| Formula | Space group | Case | Method | Remark | Result | measured |
|---|---|---|---|---|---|---|
| TaNb6WC4 | #156 | - | optB86b-vdW | - | density of states within about 0.4 eV of the Fermi level 0.450 states/eV per atom | - |
| LaSeBr | #62 | - | MACE-MPA-0 (machine-learned potential) | without LO-TO splitting | top optical phonon 168 cm⁻¹ | - |
| BaTl2Se2O8 | #166 | - | r2SCAN+rVV10 | doubtful | hole mass (harmonic mean over directions) 2.851 m_e | - |
| diindium tritelluride (In2Te3) | #70 | - | PET-OMat-S (machine-learned potential) | - | energy of formation -0.25 eV per atom | In2Te3 (F-43m): formation enthalpy = -192 kJ/mol |
| MoCr4Al | #216 | - | PBEsol+DMFT | - | largest lasting moment of a d shell in the paramagnet 0.104 μB; largest instantaneous moment of a d shell 1.936 μB; mass enhancement of the quasiparticles 1.224 | - |
| Bi2Al2Te3S3 | Pm | - | rVV10 | - | mean electron mass 0.22 electron masses | - |
| C6H6Al2F2O4 | #2 | - | HSE06+D3 | - | calculated smallest direct gap 4.603 eV | - |
| BiAs2InSe2Te4 | Pm | - | B3LYP | doubtful | calculated smallest direct gap 1.005 eV | - |
| BaFePtO6 | #163 | - | MACE-MPA-0 (machine-learned potential) | without LO-TO splitting | top optical phonon 574 cm⁻¹ | - |
| CaV4O10 | Pmm2 | no spin | PBEsol | - | calculated band gap 0.00 eV | - |
| SnPSe | #71 | - | MS0 | doubtful: it includes the strain energy of another functional's geometry | energy of formation 0.15 eV per atom | - |
| Mn2Se3 | #148 | - | vdW-DF-C09 | doubtful: it includes the strain energy of another functional's geometry | energy of formation -0.37 eV per atom | - |